Computed values

PBEsol+D3(BJ) predicts that As2Ga6P3Sb (space group Cm) has a Ga2PAs–Ga2PSb mixing energy (Cm endmembers as reference) of 11.04 meV/atom.